{"formula": "Ca6Pb5", "sg": "Immm", "xc": "r2SCAN+rVV10", "mean atomic volume [Å³ per atom]": 31.4}